Calculations on Sc diffusion along the Σ11 (113)[1-10] symmetric tilt grain boundary in fcc Rh with GGA-PBEsol (remark: the same calculation in r2SCAN missed its lab check) yield a segregation energy referenced to the solute's lowest-energy site in bulk Rh (negative values favor segregation) of -0.27 eV.